DFT results

[HSE] near-interfacial In_i defect in an a-Al₂O₃/a-InGaZn₄O₇ stack, 4.6 Å into the amorphous Al2O3 from interface 1, bonded to 5 O at charge +3, bonded to 1 Al + 3 O at charge +1, Fermi level at the VBM of amorphous InGaZn4O7, against tetragonal In (remark: one site in one model; a hybrid's energy for a metal is a doubtful reference; not checked against measurements): E^f (q = +1) = -0.76 eV